Formula & Space group & Case & Theory & Result \\
\hline
Bi$_2$B$_9$S$_9$ & P-1, no. 2 & nonmagnetic calculation & r2SCAN+rVV10 & mass density 3.83 g/cm^3; E$_{coh}$ 4.87 eV/atom; density of states at the Fermi level 0.003 per eV per atom \\
ZnBeTe2 & P4/nmm & - & r2SCAN+rVV10 & mass density 5.61 g/cm^3; decomposition energy (negative if stable) 234 meV atom⁻¹; E$_{coh}$ 2.91 eV/atom; density of states at the Fermi level 0.20 per eV per atom \\
NbAsO$_3$ & C2/c, no. 15 & - & r2SCAN+rVV10 & mass density 5.27 g/cm^3; decomposition energy (negative if stable) 74 meV atom⁻¹; E$_{coh}$ 5.87 eV/atom \\
Ag$_3$Sn$_6$As & P4/nmm, no. 129 & nonmagnetic calculation & r2SCAN meta-GGA & mass density 7.26 g/cm^3; E$_{coh}$ 3.02 eV/atom; density of states at the Fermi level 0.393 per eV per atom \\
Sb$_2$F$_5$ & C2, no. 5 & - & r2SCAN+rVV10 & mass density 4.99 g/cm^3; decomposition energy (negative if stable) 11 meV atom⁻¹; E$_{coh}$ 3.81 eV/atom \\
Ir$_2$VO$_7$ & Pna2$_1$, no. 33 & - & r2SCAN+rVV10 & mass density 8.72 g/cm^3; decomposition energy (negative if stable) 30 meV atom⁻¹; E$_{coh}$ 5.45 eV/atom; density of states at the Fermi level 0.32 per eV per atom \\
CsFe$_4$S$_8$ & P1, no. 1 & - & r2SCAN meta-GGA & mass density 2.75 g/cm^3; E$_{coh}$ 3.80 eV/atom; density of states at the Fermi level 0.343 per eV per atom \\
Ba$_2$InCrN$_4$ & P-1, no. 2 & - & r2SCAN meta-GGA & mass density 5.80 g/cm^3; E$_{coh}$ 4.33 eV/atom; density of states at the Fermi level 0.062 per eV per atom \\